Calculated properties

RS-DDH predicts that KSrRhF6 (potassium strontium rhodium fluoride) [P312] (+1% (11-20) biaxial strain) has a calculated smallest direct gap of 7.395 eV. SCAN gives intermetallic Ru3Pt2Ni [P4/mmm] (+1.5% (100) biaxial strain) a density of states within about 0.2 eV of the Fermi level of 1.180 states/eV per atom.